Simulation summary

(001) Rb surface (space group No. 139), t_film = 16.0 Å by HSE06 => work function Φ 2.09 eV [experiment: Rb (bcc, Im-3m): work function 2.16 eV (polycrystal, photoelectric)]
Ag2CuInSe4 (space group No. 121) by r²SCAN => mean density of states in a window of roughly ±0.2 eV centred on E_F 0.521 states/eV per atom
SrMgIrO6 (space group No. 149), neutral Sr interstitial, pure-element reservoirs, 27-atom supercell by HSE06 (remark: doubtful: it includes the strain energy of another functional's geometry) => ΔE_f -5.88 eV
Rb2NbBr2I4 (space group No. 12) by r²SCAN+SOC (remark: doubtful: it includes the strain energy of another functional's geometry) => enthalpy of formation -1.37 eV atom⁻¹
Ba3Au4Cu2 (space group No. 12) by r²SCAN => mean density of states in a window of roughly ±0.2 eV centred on E_F 0.368 states/eV per atom
(001) Ni2SeTe2 surface (space group No. 2), t_film = 14.9 Å by LDA => mean density of states in a window of roughly ±0.2 eV centred on E_F 0.712 states/eV per atom
V2CdBr6, neutral Br vacancy (next to 3 V) in a sheet, 27-atom cell by HISS (remark: not the ground state) => calculated HOMO-LUMO energy gap ΔE_HL 1.854 eV, net spin magnetic moment per cell 19 μ_B, largest local magnetic moment (spin contribution) 2.849 μ_B
ordered PdTe1.25S0.75 (space group No. 156), neutral Te vacancy (site 2 of 5), pure-element reservoirs, 36-atom supercell by SCAN+rVV10 (remark: doubtful: it includes the strain energy of another functional's geometry) => ΔE_f 1.02 eV
CdInGaSiAs4 (space group No. 82) by HSE06 => calculated electronic band gap 1.14 eV
La2Cu3GaGe4 (space group P-4m2), Pb substituting for Ge (site 1 of 3), 1 in 16 by LDA (remark: doubtful: it includes the strain energy of another functional's geometry) => substitution energy 0.87 eV
ScSiTe3 (space group No. 162), free-standing 2D crystal, 1-layer by r²SCAN+rVV10 => calculated minimum direct band gap 1.283 eV
In5Sb3S3 (space group No. 25) by HSE06 => calculated electronic band gap 0.52 eV